Simulation summary

We ran DFT (PBEsol) on Cd1 Pb4 Se5 (space group I4/mmm) and found that its energy of formation is -0.51 eV/atom.